Computed values

With LDA, we obtain for Fe at the Ga position (FeGa) (site 1 of 2) in InGa2AlAs4 (No. 25) (1 in 8) (remark: doubtful: the moment doesn't fit the electron count, so bands are partly filled on this k-mesh) a calculated E_LUMO − E_HOMO of 0.000 eV.
With HSEsol, we obtain for Te at the Cd position (TeCd) in chalcopyrite cadmium tin diarsenide (No. 122) (1 in 8) a calculated E_LUMO − E_HOMO of 0.173 eV.
Calculations on Si31Cl (No. 160) with r²SCAN (remark: doubtful: the moment doesn't fit the electron count, so bands are partly filled on this k-mesh) yield a calculated E_LUMO − E_HOMO of 0.000 eV.
With HSE06, we obtain for a neutral vacant Al site (VAl) (site 2 of 2) in ordered Ga0.25Al0.75As (No. 121) (32-atom cell) a calculated E_LUMO − E_HOMO of 0.000 eV.
With N12-SX, we obtain for a neutral vacant S site (Va_S) (3-fold site) in Na2NbVS4 (No. 187) (32-atom cell) (remark: doubtful: a label or description may not fit the structure that was computed) a calculated E_LUMO − E_HOMO of 0.198 eV, a total spin moment per cell of 4 μ_B and a maximum local spin moment of 1.626 μ_B.
With HSE06, we obtain for In2NP (No. 25) a calculated E_LUMO − E_HOMO of 0.000 eV.
Calculations on Ca at the Mo position (CaMo) in hexagonal molybdenum(IV) telluride (1 in 8) with DD-PBE0 (remark: doubtful: the moment doesn't fit the electron count, so bands are partly filled on this k-mesh) yield a calculated E_LUMO − E_HOMO of 0.000 eV, a total spin moment per cell of 1.5 μ_B and a maximum local spin moment of 0.268 μ_B.
With PBEsol, we obtain for neutral antisite Mo on the vanadium sublattice (Mo_V) in VMoF6 (No. 148) (32-atom cell) a calculated E_LUMO − E_HOMO of 0.000 eV.
With PBEsol, we obtain for Ru at the Si position (RuSi) (site 2 of 3) in orthorhombic barium silicide (No. 62) (1 in 16) a calculated E_LUMO − E_HOMO of 0.000 eV.
With LDA, we obtain for Sb substituting for Sn (site 4 of 5) in Sn5Ge3O8 (Pmm2) (1 in 10) a calculated E_LUMO − E_HOMO of 0.000 eV.
Calculations on a neutral vacant Se site (VSe) (site 4 of 6) in HfPt3S2Se6 (No. 8) (24-atom cell) with optPBE-vdW yield a calculated E_LUMO − E_HOMO of 0.000 eV.
With HISS, we obtain for a neutral vacant Si site (VSi) (site 3 of 8) in Sn3GeSi8 (No. 156) (48-atom cell) (remark: doubtful: the moment doesn't fit the electron count, so bands are partly filled on this k-mesh) a calculated E_LUMO − E_HOMO of 0.000 eV, a total spin moment per cell of 1.5 μ_B and a maximum local spin moment of 0.295 μ_B.